Simulation summary

cubic MnLi6Cl8 (space group Fm-3m, No. 225) by RPBE → largest spin moment on one atom 4.351 μB